At the LAK on r2SCAN geometries level, the perfect 0° (screw) dislocation in InAs (space group F-43m) (Burgers vector 1/2⟨110⟩, line along ⟨110⟩, core structure: glide set, reconstructed with a double period, dipole array with cores 21 Å apart) (remark: not checked against measurements) shows a line energy of the dislocation, sum of core energy and elastic strain energy of 0.644 eV/Å.
According to HSE06 on r2SCAN geometries, the perfect screw dislocation in Ge (space group Fd-3m) (Burgers vector 1/2⟨110⟩, line along ⟨110⟩, core structure: glide set, reconstructed with a double period, dipole array with cores 20 Å apart) (remark: not checked against measurements) has a line energy of the dislocation, sum of core energy and elastic strain energy of 0.810 eV/Å.
At the dielectric-dependent r2SCAN hybrid on r2SCAN geometries level, the 1/6⟨2-203⟩ Frank–Shockley partial in ZnO (space group P63mc) (Burgers vector 1/6⟨2-203⟩, line along ⟨11-20⟩, fault plane (0001), lowest core structure found, dipole array with cores 13 Å apart) (remark: not checked against measurements) shows an average line energy of the O- and Zn-terminated dislocation cores, sum of core, elastic strain and fault terms of 1.251 eV/Å.
At the DFT-r2SCAN level, the 60° perfect dislocation in AlSb (space group F-43m) (Burgers vector 1/2⟨110⟩, line along ⟨110⟩, glide plane (111), core structure: glide set, with a 5/7 ring and a single period, dipole array with cores 21 Å apart) (remark: not checked against measurements) shows an average dislocation energy per unit length for the aluminum and antimony cores, core and elastic terms included of 0.821 eV/Å, a prelogarithmic factor Kb²/4π of 0.384 eV/Å and a ΔV/L, averaged over the Al and Sb cores of 0.5 Å³/Å.